DFT results

crystal; space group; system; theory; remark; ΔE_sub [eV]
Pb3SSeTe; P3m1; arsenic atom occupying a selenium lattice site (site 2 of 2), substituted fraction x = 1/6; vdW-DF; doubtful: it includes the strain energy of another functional's geometry; 1.89
ordered InAs0.5Sb0.5; P4/nmm; silicon atom occupying an arsenic lattice site, substituted fraction x = 1/8; r2SCAN+D3(BJ)-ATM; doubtful; 0.97
La2ZnGe; Fm-3m; Ca substituting for La, 1 in 16; r2SCAN; -; 0.20
GeMg2PtSr; I4mm; silver atom occupying a magnesium lattice site, substituted fraction x = 1/10; MACE-MPA-0 (machine-learned potential); -; 0.56
Al3GaN3P; Cm; magnesium atom occupying an aluminum lattice site (site 4 of 6), substituted fraction x = 1/18; PET-OMat-S (machine-learned potential); -; 1.33
NiAs-type titanium monoselenide; -; aluminum atom occupying a titanium lattice site, substituted fraction x = 1/18; PBEsol; -; 2.60
titanium disilicide (TiSi2); C2/c; palladium atom occupying a silicon lattice site (12-fold site), substituted fraction x = 1/20; rSCAN; doubtful: it includes the strain energy of another functional's geometry; 0.12
ordered Sn0.4Ge0.2Si0.4; P1; aluminum atom occupying a silicon lattice site (site 2 of 4), substituted fraction x = 1/12; SevenNet-l3i5+D3(BJ) (machine-learned potential); -; 0.09
ordered CdS0.75Te0.25; Cm; bromine atom occupying a tellurium lattice site, substituted fraction x = 1/4; PBEsol; -; -0.08
AsAuPd5; P4/mmm; zinc atom occupying a palladium lattice site (11-fold site), substituted fraction x = 1/20; r2SCAN; -; -0.24
Sb2Se; P-3m1; germanium atom occupying an antimony lattice site (site 3 of 3), substituted fraction x = 1/24; r2SCAN+rVV10; doubtful: it includes the strain energy of another functional's geometry; 0.43
kyanite (Al2O5Si); -; zinc atom occupying an aluminum lattice site (site 2 of 4), substituted fraction x = 1/8; MACE-MPA-0 (machine-learned potential); -; 5.45
thallium(I) orthophosphate (Tl3PO4); P6_3; tin atom occupying a phosphorus lattice site, substituted fraction x = 1/4; HSE06; doubtful: it includes the strain energy of another functional's geometry; 7.02
Zr3NbCu2; P4/mmm; Sc substituting for Nb, 1 in 4; SG4; -; 0.01
RuIr7; Fm-3m; Ni substituting for Ir (next to 12 Ir), 1 in 28; PET-OMat-S (machine-learned potential); -; 0.10
ordered Hg0.4Zn0.6Se0.6Te0.4; Cm; iron atom occupying a zinc lattice site (site 1 of 3), substituted fraction x = 1/9; PET-OMat-S+D3(BJ) (machine-learned potential); -; 1.35
PdNiGa; P4/nmm; Fe substituting for Pd, 1 in 8; SCAN+rVV10; doubtful: it includes the strain energy of another functional's geometry; 1.09
In4N3P; P3m1; tin atom occupying an indium lattice site (site 2 of 4), substituted fraction x = 1/16; MACE-MPA-0 (machine-learned potential); -; 0.48
InS; -; Ge substituting for In in a sheet, 1 in 18; MACE-MPA-0 (machine-learned potential); -; 0.87
Mg2Sb2Zn; P3m1; cadmium atom occupying a zinc lattice site, substituted fraction x = 1/9; r2SCAN; -; -0.08
CuBS2; I-42d; Mo substituting for Cu, 1 in 10; HSE06; doubtful: it includes the strain energy of another functional's geometry; 3.59
GaN4Sc2Y; Pm; magnesium atom occupying a scandium lattice site (site 2 of 2), substituted fraction x = 1/8; AM05; doubtful: it includes the strain energy of another functional's geometry; 3.46
MoS8TiV2; Pmm2; cadmium atom occupying a vanadium lattice site (site 2 of 2), substituted fraction x = 1/4; rMS-RPBEl; doubtful: it includes the strain energy of another functional's geometry; 5.00
Br3CuRb2; Pnma; sulfur atom occupying a bromine lattice site (site 1 of 3), substituted fraction x = 1/24; PBEsol; -; 2.05